First-principles data

Within PET-MAD-S 1.6 (machine-learned potential), ordered Cd0.2Zn0.8S0.8Se0.2 (space group R3m, No. 160) is found to have an E_f of -0.9 eV per atom. TiWCoCu (space group Pmmm, No. 47) (-1% [001] uniaxial strain) was studied in hybrid DFT (HSE06), where its atomic volume equals 13 Å^3/atom.